First-principles data

Calculations on calcium selenate in F4̄3m with revTPSS (remark: doubtful) yield a harmonic mean of the directional hole effective masses of 1.797 m₀.

Calculations on fluorite-type nickel disilicide (+3.6% uniaxial strain along [001]) with DFT (PBE) (remark: without LO-TO splitting) yield a highest-frequency Γ mode without LO–TO splitting of 323 1/cm.

With DFT (PBEsol), we obtain for OsBC in P6̄m2 a density of states within about 0.2 eV of the Fermi energy of 0.642 states/eV per atom and a mean Fermi velocity ⟨v_F⟩ of 5.460 10⁵ m/s.

With DFT (PBE), we obtain for ZrMoP in P-62m (remark: doubtful: it includes the strain energy of another functional's geometry) an E_form of -1.0 eV/atom.